Task: estimate the PET-MAD-S 1.6+D3(BJ) (machine-learned potential) result for ScInN2 (R3m).
Answer: bulk modulus 139 GPa